{"compound": "Sn at the (10-12)[1-210] symmetric tilt grain boundary of hcp Ru", "system": "one solute per 0.69 nm² of boundary area", "method": "r2SCAN", "remark": "not checked against measurements", "free-surface segregation energy from a substitutional site in bulk Ru (negative if bound) (solute at its most stable site on either fracture surface) [eV]": -2.94}